DFT results

C₁₇H₁₆ClNO₂ [#2]
functional: r²SCAN+rVV10
valence-band separation Ev1 − Ev2: 0.01 eV

C₁₄H₁₀N₄ [#14]
functional: r²SCAN+rVV10
valence-band separation Ev1 − Ev2: 0.00 eV

C₅H₉N₂O₈Tb [#20]
functional: r²SCAN+rVV10
valence-band separation Ev1 − Ev2: 0.00 eV

KSrVO4 [P212121]
functional: DFT (r2SCAN)
valence-band separation Ev1 − Ev2: 0.00 eV